DFT results

transition-state theory on rev-vdW-DF2//r2SCAN+rVV10 gives bis(cyclopentadienyl)dimethylhafnium adsorbed on a full inhibitor layer of bis(dimethylamino)dimethylsilane (bound by SiMe2(NMe2)2 + H* → SiC4H12N* + C2H7N; 2.1 per nm²) on amorphous SiO2 with 4.1 OH per nm² (1.45 nm² cell) (remark: not checked against measurements; one patch of a glass that a learned potential made; the slab has a lower form; with estimated vibrations) an activation energy for molecular desorption from the Arrhenius equation at 250 °C of 0.68 eV, a common logarithm of k_des in s⁻¹ for the molecularly adsorbed species leaving intact at 150 °C of 9.7, a common logarithm of k_des in s⁻¹ for the molecularly adsorbed species leaving intact at 250 °C of 11.3 and a common logarithm of k_des in s⁻¹ for the molecularly adsorbed species leaving intact at 350 °C of 12.3.